At the PBE level, Fe9Mn2V6Tm2 [R-3m, rhombohedral] shows a volume per atom of 13.4 Å³ per atom.
According to PBEsol, MoZrNb2O8 [Pmm2, orthorhombic] (uniaxial [010] strain of -1.5%) has a volume per atom of 10.1 Å³ per atom.
According to PBE+D3(BJ), InSb3Se3Te3 [Cm] has a volume per atom of 28.5 Å³ per atom.
At the GFN1-xTB (tight binding) level, Ti4CN3 [Pm-3m, cubic] (uniaxial [110] strain of -1%) shows a volume per atom of 9.3 Å³ per atom.
At the PBEsol level, CdPtBa2C6 [Fm-3m, cubic] shows a volume per atom of 16.1 Å³ per atom.
At the PBE+D3(BJ) level, CdSnO2 [P4/nmm, tetragonal] shows a volume per atom of 16.2 Å³ per atom.
At the PET-OMat-S (machine-learned potential) level, WNb2HfN2 [P4mm, tetragonal] shows a volume per atom of 13.6 Å³ per atom.
According to PW91, Mg3Cd2S4Te [R3m, rhombohedral] has a volume per atom of 26.5 Å³ per atom.
At the PBE level, KLiTa2Se6 [R3] shows a volume per atom of 25.2 Å³ per atom.
According to SevenNet-l3i5 (machine-learned potential), Ge2ZrSiO6 [P4/mmm, tetragonal] has a volume per atom of 12.1 Å³ per atom.
According to PBEsol, CoNiGeSi [Pm] (+1% uniaxial strain along [001]) has a volume per atom of 12.3 Å³ per atom.
At the LDA level, PbSnS2 [R-3m] shows a volume per atom of 23.9 Å³ per atom.